Calculated properties

- aqueous cleavage of the Si-P bond of Si(OH)3-PH2 (a cluster model of phosphorus-doped silicon) by F⁻, 3 additional explicit water molecules, 1 M etchant, associative mechanism: ωB97M-V/SMD//B3LYP-D4 (remark: this method missed its lab check) Gibbs free energy of activation ΔG‡ at 25 °C for the greatest climb from the reactants or any previously reached minimum 34.0 kJ/mol, log10 of the reaction rate per bond in 1/s from the Eyring equation at 25 °C with 1 M etchant 6.8, dilute-limit log k at 25 °C (k = second-order Eyring rate constant per bond in M⁻¹ s⁻¹) 6.8
- cleavage of the Si–N bond of the silicon nitride cluster model SiF$_{3}$-NHSiF$_{3}$ by HF in aqueous solution, 3 additional explicit water molecules, 1 M etchant, associative pathway, not the lowest path found: r2SCAN-D4/SMD//B3LYP-D4 (remark: this method missed its lab check; ωB97M-V's Si-N barriers are far below those from measured etch rates) Gibbs free energy of activation ΔG‡ at 25 °C for the greatest climb from the reactants or any previously reached minimum 28.3 kJ/mol
- the aqueous oxidation of the Si-Ge bond of SiH(OH)2-GeH3 (a cluster model of SiGe) by ClO⁻, 3 further explicit waters, etchant at 1 mol/L, an alternative to the lowest path found, one-step oxidation: ωB97M-V/C-PCM//B3LYP-D4 (remark: this method missed its lab check; only the oxidant's O transfer was searched, and its Cl transfer may be much faster; ωB97M-V's barriers for Ge and SiGe are far above those from measured etch rates) Gibbs free energy of activation ΔG‡ at 25 °C for the greatest climb from the reactants or any previously reached minimum 33.9 kJ/mol
- the aqueous cleavage of the Si-N bond of Si(NHSiH3)F2-NHSiH3 (a cluster model of silicon nitride) by OH⁻ with N(CH3)4⁺, 3 further explicit waters, etchant at 1 mol/L, its parts already together, associative path: PBE0-D3(BJ)/SMD//B3LYP-D4 (remark: this method missed its lab check; ωB97M-V's Si-N barriers are far below those from measured etch rates) Gibbs free energy of activation ΔG‡ at 25 °C for the greatest climb from the reactants or any previously reached minimum 44.7 kJ/mol, log10 of the Eyring rate constant per bond (s⁻¹) at 25 °C and 1 M preassociated etchant 5.0
- the aqueous cleavage of the Si-Si bond of Si(OH)3-Si(OH)3 (a cluster model of silicon) by water, 3 further explicit waters, in pure water, an alternative to the lowest path found, associative path: ωB97M-V/C-PCM//B3LYP-D4 (remark: this method missed its lab check) Gibbs free energy of activation ΔG‡ at 25 °C for the greatest climb from the reactants or any previously reached minimum 120.5 kJ/mol
- Si–Si oxidation by ClO⁻(aq) in silicon modeled as the Si(SiH$_{3}$)$_{2}$F-SiH$_{3}$ cluster, 3 additional explicit water molecules, 1 M etchant, stepwise oxidation: PBE0-D3(BJ)/SMD//B3LYP-D4 (remark: this method missed its lab check; rough, as its top isn't a saddle; only the oxidant's O transfer was searched, and its Cl transfer may be much faster) Gibbs free energy of activation ΔG‡ at 25 °C for the greatest climb from the reactants or any previously reached minimum 39.9 kJ/mol, log10 of the reaction rate per bond in 1/s from the Eyring equation at 25 °C with 1 M etchant 5.8
- hydrolysis of Si-O in Si(OH)$_{3}$-OH by water with H$_{2}$SO$_{4}$ assisting, in aqueous solution, with 3 extra waters treated explicitly, 1 mol L⁻¹ preassembled etchant, via an associative path other than the lowest path identified: ωB97M-V/C-PCM//B3LYP-D4 (remark: this method missed its lab check) Gibbs free energy of activation ΔG‡ at 25 °C for the greatest climb from the reactants or any previously reached minimum 63.7 kJ/mol
- aqueous PAA + HF oxidation of the Ge–Si bond of GeH(SiH$_{3}$)$_{2}$–SiH$_{3}$, a SiGe cluster model, 3 extra explicit H2O, preassociated etchant at 1 mol/L, concerted oxidation: PBE0-D3(BJ)/SMD//B3LYP-D4 (remark: this method missed its lab check; ωB97M-V's barriers for Ge and SiGe are far above those from measured etch rates) Gibbs free energy of activation ΔG‡ at 25 °C for the greatest climb from the reactants or any previously reached minimum 103.7 kJ/mol, log10 of the Eyring rate constant per bond (s⁻¹) at 25 °C and 1 M preassociated etchant -5.4
- the aqueous cleavage of the Ta-N bond of TaO(OH)2-NHTaO(OH)2 (a cluster model of the oxidised surface of a nitride of Ta) by OH⁻, 3 further explicit waters, etchant at 1 mol/L, hydrolysis: ωB97M-V/SMD//B3LYP-D4 (remark: this method missed its lab check; the metal has fewer neighbors than in many solids, so may react far more easily than its film; the metal may hold too few waters; ωB97M-V's barriers on metals are below measured ones; forms with a further bridge, which can be much lower, were left out) Gibbs free energy of activation ΔG‡ at 25 °C for the greatest climb from the reactants or any previously reached minimum 41.9 kJ/mol, log10 of the reaction rate per bond in 1/s from the Eyring equation at 25 °C with 1 M etchant 5.4
- aqueous cleavage of the Si-H bond of Si(OH)-H on an edge of a ten-atom cage cut from silicon and capped with H, as on a (100) face (a cluster model of silicon) by F⁻ with NH4⁺, reactants plus 3 explicit H2O, preformed etchant complex conc. 1 M, associative mechanism: ωB97M-V/C-PCM//B3LYP-D4 (remark: this method missed its lab check) Gibbs free energy of activation ΔG‡ at 25 °C for the greatest climb from the reactants or any previously reached minimum 73.8 kJ/mol, log10 of the Eyring rate constant per bond (s⁻¹) at 25 °C and 1 M preassociated etchant -0.1
- aqueous cleavage of the Si-H bond of Si(OH)-H at an edge of a ten-atom, H-capped silicon cage mimicking a (100) face, by NH$_{2}$O⁻, 3 additional explicit water molecules, 1 M etchant, associative mechanism: ωB97M-V/C-PCM//B3LYP-D4 (remark: this method missed its lab check) Gibbs free energy of activation ΔG‡ at 25 °C for the greatest climb from the reactants or any previously reached minimum 53.9 kJ/mol, log10 of the reaction rate per bond in 1/s from the Eyring equation at 25 °C with 1 M etchant 3.4
- the aqueous cleavage of the W-N bond of WO2(OH)-NHWO2OH (a cluster model of the oxidised surface of a nitride of W) by acid hydrolysis with H3O⁺, 3 further explicit waters, etchant at 1 mol/L, hydrolysis: r2SCAN-D4/SMD//B3LYP-D4 (remark: this method missed its lab check; the metal has fewer neighbors than in many solids, so may react far more easily than its film; the metal may hold too few waters; ωB97M-V's barriers on metals are below measured ones; forms with a further bridge, which can be much lower, were left out) Gibbs free energy of activation ΔG‡ at 25 °C for the greatest climb from the reactants or any previously reached minimum 36.5 kJ/mol, log10 of the reaction rate per bond in 1/s from the Eyring equation at 25 °C with 1 M etchant 6.4
- aqueous cleavage of the Si-O bond of Si(OH)3-OB(OH)2 (a cluster model of borosilicate glass) by HO2⁻ (keeping its O-O bond), 3 additional explicit water molecules, 1 M etchant, associative mechanism: r2SCAN-D4/SMD//B3LYP-D4 (remark: this method missed its lab check) Gibbs free energy of activation ΔG‡ at 25 °C for the greatest climb from the reactants or any previously reached minimum 57.0 kJ/mol, log10 of the reaction rate per bond in 1/s from the Eyring equation at 25 °C with 1 M etchant 2.8
- the aqueous cleavage of the Si-N bond of SiF3-N(SiH3)2 (a cluster model of silicon nitride) by water, 6 further explicit waters, in pure water, associative path: ωB97M-V/SMD//B3LYP-D4 (remark: this method missed its lab check; the vibrations don't confirm a saddle; ωB97M-V's Si-N barriers are far below those from measured etch rates) Gibbs free energy of activation ΔG‡ at 25 °C for the greatest climb from the reactants or any previously reached minimum 33.4 kJ/mol, log10 k (Eyring, per bond, k in s⁻¹, 25 °C, pure water) 6.9
- aqueous-phase oxidation of SiF$_{3}$-Ge(GeH$_{3}$)$_{3}$ (a model cluster for SiGe) with H$_{2}$O$_{2}$ at the Si-Ge bond, 3 additional explicit water molecules, 1 M etchant, stepwise oxidation: r2SCAN-D4/SMD//B3LYP-D4 (remark: this method missed its lab check; ωB97M-V's barriers for Ge and SiGe are far above those from measured etch rates) Gibbs free energy of activation ΔG‡ at 25 °C for the greatest climb from the reactants or any previously reached minimum 28.4 kJ/mol, log10 of the reaction rate per bond in 1/s from the Eyring equation at 25 °C with 1 M etchant 7.8
- Si–N scission by HF$_{2}$⁻(aq) at SiF$_{2}$-NH in cyclo-SiF$_{2}$NH(SiH$_{2}$NH)$_{3}$ (Si3N4 cluster model), 3 additional explicit water molecules, 1 M etchant, associative pathway, not the lowest path found: ωB97M-V/SMD//B3LYP-D4 (remark: this method missed its lab check; ωB97M-V's Si-N barriers are far below those from measured etch rates) Gibbs free energy of activation ΔG‡ at 25 °C for the greatest climb from the reactants or any previously reached minimum 28.4 kJ/mol
- the aqueous cleavage of the Si-C bond of Si(OH)3-CH2Si(OH)3 (a cluster model of SiC or SiCO) by HF2⁻, 3 further explicit waters, etchant at 1 mol/L, associative path: PBE0-D3(BJ)/SMD//B3LYP-D4 (remark: this method missed its lab check) Gibbs free energy of activation ΔG‡ at 25 °C for the greatest climb from the reactants or any previously reached minimum 133.6 kJ/mol, log10 of the reaction rate per bond in 1/s from the Eyring equation at 25 °C with 1 M etchant -10.6
- the aqueous cleavage of the Ge-Ge bond of Ge(OGeH3)(GeH3)2-GeH3 (a cluster model of germanium under its native oxide) by HF, 3 further explicit waters, etchant at 1 mol/L, direct path with no adduct: ωB97M-V/SMD//B3LYP-D4 (remark: this method missed its lab check; ωB97M-V's barriers for Ge and SiGe are far above those from measured etch rates) Gibbs free energy of activation ΔG‡ at 25 °C for the greatest climb from the reactants or any previously reached minimum 139.9 kJ/mol, log10 of the reaction rate per bond in 1/s from the Eyring equation at 25 °C with 1 M etchant -11.7, dilute-limit log k at 25 °C (k = second-order Eyring rate constant per bond in M⁻¹ s⁻¹) -11.7
- aqueous oxidation of the Si-Si bond of Si(OH)3-SiH2CH3 (a cluster model of carbon-doped silicon) by H2O2, 3 additional explicit water molecules, 1 M etchant, stepwise oxidation, alternative to the lowest pathway found: ωB97M-V/C-PCM//B3LYP-D4 (remark: this method missed its lab check) Gibbs free energy of activation ΔG‡ at 25 °C for the greatest climb from the reactants or any previously reached minimum 108.7 kJ/mol
- oxidative reaction of H$_{2}$O$_{2}$ with the Si–H bond of the silicon model cluster SiH(SiH$_{3}$)F–H in aqueous medium, 3 additional explicit water molecules, 1 M etchant, stepwise oxidation: DLPNO-CCSD(T)/CBS//B3LYP-D4 plus ωB97M-V/SMD solvation (remark: this method missed its lab check) Gibbs free energy of activation ΔG‡ at 25 °C for the greatest climb from the reactants or any previously reached minimum 110.6 kJ/mol, log10 of the reaction rate per bond in 1/s from the Eyring equation at 25 °C with 1 M etchant -6.6
- the aqueous oxidation of the Si-H bond of Si(SiH3)2(OH)-H (a cluster model of silicon) by H2O2 with HF, 3 further explicit waters, etchant at 1 mol/L, its parts already together, an alternative to the lowest path found, multistep oxidation: PBE0-D3(BJ)/SMD//B3LYP-D4 (remark: this method missed its lab check) Gibbs free energy of activation ΔG‡ at 25 °C for the greatest climb from the reactants or any previously reached minimum 101.9 kJ/mol
- H$_{3}$PO$_{4}$-promoted hydrolytic Ge-H bond rupture in the GeH$_{2}$(SiH$_{3}$)-H cluster of SiGe in water, 3 more waters included explicitly, 1 mol dm⁻³ etchant, proceeds directly with no adduct: LC-ωPBE-D3(BJ)/SMD//B3LYP-D4 (remark: this method missed its lab check; ωB97M-V's barriers for Ge and SiGe are far above those from measured etch rates) Gibbs free energy of activation ΔG‡ at 25 °C for the greatest climb from the reactants or any previously reached minimum 157.6 kJ/mol, log10 of the reaction rate per bond in 1/s from the Eyring equation at 25 °C with 1 M etchant -14.8
- reaction Si(SiH$_{3}$)F$_{2}$-SiH$_{3}$ + HF$_{2}$⁻ (Si-Si cleavage, aqueous, Si cluster model), etchant at 1 mol/L, no additional explicit waters, associative path: LC-ωPBE-D3(BJ)/SMD//B3LYP-D4 (remark: this method missed its lab check; with so few waters the barrier may be far off) Gibbs free energy of activation ΔG‡ at 25 °C for the greatest climb from the reactants or any previously reached minimum 73.7 kJ/mol, log10 of the reaction rate per bond in 1/s from the Eyring equation at 25 °C with 1 M etchant -0.1
- the aqueous oxidation of the Si-Si bond of SiH(SiH3)2-SiH3 (a cluster model of silicon) by H2O2, 6 further explicit waters, etchant at 1 mol/L, an alternative to the lowest path found, one-step oxidation: r2SCAN-D4/SMD//B3LYP-D4 (remark: this method missed its lab check) Gibbs free energy of activation ΔG‡ at 25 °C for the greatest climb from the reactants or any previously reached minimum 75.7 kJ/mol
- the aqueous cleavage of the Si-Ge bond of Si(OH)F2-GeH3 (a cluster model of SiGe) by HF2⁻, 3 further explicit waters, etchant at 1 mol/L, an alternative to the lowest path found, associative path: ωB97M-V/C-PCM//B3LYP-D4 (remark: this method missed its lab check; ωB97M-V's barriers for Ge and SiGe are far above those from measured etch rates) Gibbs free energy of activation ΔG‡ at 25 °C for the greatest climb from the reactants or any previously reached minimum 56.7 kJ/mol
- Si-Ge bond breaking by OH⁻(aq) in SiGe modeled as a SiH$_{2}$(GeH$_{3}$)-GeH$_{3}$ cluster, no further explicit waters, etchant at 1 mol/L, an alternative to the lowest path found, direct path with no adduct: PBE0-D3(BJ)/SMD//B3LYP-D4 (remark: this method missed its lab check; with so few waters the barrier may be far off; ωB97M-V's barriers for Ge and SiGe are far above those from measured etch rates) Gibbs free energy of activation ΔG‡ at 25 °C for the greatest climb from the reactants or any previously reached minimum 35.0 kJ/mol
- the aqueous cleavage of the In-O bond of In(OH)2(H2O)-OGa(OH)2(H2O) (a cluster model of an oxide of In, Ga, Zn or Sn, such as IGZO or ITO) by oxalic acid, 3 further explicit waters, etchant at 1 mol/L, a path on which the metal first binds the new group: PBE0-D3(BJ)/SMD//B3LYP-D4 (remark: this method missed its lab check; the metal has fewer neighbors than in many solids, so may react far more easily than its film; the metal may hold too few waters; ωB97M-V's barriers on metals are below measured ones; forms with a further bridge, which can be much lower, were left out) Gibbs free energy of activation ΔG‡ at 25 °C for the greatest climb from the reactants or any previously reached minimum 45.4 kJ/mol, log10 of the reaction rate per bond in 1/s from the Eyring equation at 25 °C with 1 M etchant 4.8
- SiHF-Si bond along an edge of a ten-atom silicon cage with H caps, as on Si(100), under aqueous H$_{2}$O$_{2}$/F⁻ oxidation, extra explicit H2O: 3, etchant: 1 M and preassociated, oxidation: multistep: PBE0-D3(BJ)/SMD//B3LYP-D4 (remark: this method missed its lab check; B3LYP-D4 and ωB97M-V disagree, so the saddle may be misplaced) Gibbs energy of activation at 25 °C taken as the largest increase from the reactants or any preceding minimum on or off the reaction path 58.0 kJ/mol, log10 of the Eyring rate constant per bond (s⁻¹) at 25 °C and 1 M preassociated etchant 2.6
- aqueous acid attack by H$_{3}$O⁺ on cluster-modeled low-k organosilicate (Si(CH$_{3}$)(OH)$_{2}$-OSiH$_{3}$) with hydrolytic Si-O bond rupture, etchant at 1 mol/L, no additional explicit waters, associative path: DLPNO-CCSD(T)/CBS//B3LYP-D4 plus ωB97M-V/SMD solvation (remark: this method missed its lab check; with so few waters the barrier may be far off) Gibbs free energy of activation ΔG‡ at 25 °C for the greatest climb from the reactants or any previously reached minimum 70.9 kJ/mol, log10 of the reaction rate per bond in 1/s from the Eyring equation at 25 °C with 1 M etchant 0.4
- the aqueous cleavage of the Si-C bond of SiH-CH2 at a corner of the cage Si4(CH2)6, whose other corners bear H (a cluster model of SiC) by HF2⁻, 3 further explicit waters, etchant at 1 mol/L, direct path with no adduct: ωB97M-V/C-PCM//B3LYP-D4 (remark: this method missed its lab check) Gibbs free energy of activation ΔG‡ at 25 °C for the greatest climb from the reactants or any previously reached minimum 169.9 kJ/mol, log10 of the reaction rate per bond in 1/s from the Eyring equation at 25 °C with 1 M etchant -17.0
- aqueous hydrolysis of the silicon–nitrogen bond by H2O in silicon nitride modeled as the Si(NH$_{2}$)$_{3}$-NH$_{2}$ cluster, cluster-continuum, 1 added explicit waters, pure H2O, addition–elimination via an adduct: r2SCAN-D4/SMD//B3LYP-D4 (remark: this method missed its lab check; ωB97M-V's Si-N barriers are far below those from measured etch rates) Gibbs free energy of activation ΔG‡ at 25 °C for the greatest climb from the reactants or any previously reached minimum 75.8 kJ/mol, log10 k (Eyring, per bond, k in s⁻¹, 25 °C, pure water) -0.5
- Si-C bond-breaking step in wet etching of low-k SiCOH (modeled by the Si(OH)$_{3}$-CH$_{3}$ cluster) by aqueous HF$_{2}$⁻, 6 additional explicit water molecules, 1 M etchant, associative mechanism: ωB97M-V/SMD//B3LYP-D4 (remark: this method missed its lab check) Gibbs free energy of activation ΔG‡ at 25 °C for the greatest climb from the reactants or any previously reached minimum 149.1 kJ/mol, log10 of the reaction rate per bond in 1/s from the Eyring equation at 25 °C with 1 M etchant -13.3, dilute-limit log k at 25 °C (k = second-order Eyring rate constant per bond in M⁻¹ s⁻¹) -13.3